Calculations on ScLaAl<sub>2</sub>O<sub>6</sub> [P-3m1] with PBEsol yield an electron band mass of 0.41 m_0.

With PBEsol, we obtain for PbZn<sub>5</sub>S<sub>2</sub>Se<sub>4</sub> [Cm] an electron band mass of 0.18 m_0.

Calculations on Mg4As2Se [P-6m2] with rVV10 yield an electron band mass of 0.11 m_0.

With PBE, we obtain for NaLaHfZrO<sub>6</sub> [F-43m] (on the lattice of NaLaHfTiO6) (remark: doubtful) an electron band mass of 2.17 m_0.

With PBE, we obtain for W<sub>2</sub>TeO<sub>9</sub> [Cmmm] (+4.5% shear strain between [100] and [001]) (remark: doubtful) an electron band mass of 0.26 m_0.

With PBE+D3, we obtain for ordered Ga<sub>0.5</sub>Al<sub>1.5</sub>O<sub>3</sub> [R3] an electron band mass of 0.37 m_0.

Calculations on Si<sub>2</sub>GeO<sub>6</sub> [C222] (+1% biaxial strain in the (001) plane) with GLLB-SC yield an electron band mass of 0.60 m_0.

Calculations on a sheet of As (+3% uniaxial strain in its plane, at right angles to a shortest lattice vector, other dimensions held) with PBEsol yield an electron band mass of 0.05 m_0.

Calculations on BeCd4Zn3Te8 [Pm] with LDA yield an electron band mass of 0.09 m_0.

With PBE, we obtain for BiSbO4 [I41/a] an electron band mass of 0.75 m_0.

With PBEsol, we obtain for ScCu3In2O6 [C2/m] (+0.8% biaxial strain in the (001) plane) an electron band mass of 0.63 m_0.

With BLYP, we obtain for ordered Ca<sub>0.5</sub>Sr<sub>0.5</sub>ZrO<sub>3</sub> [P4/mmm] an electron band mass of 0.54 m_0.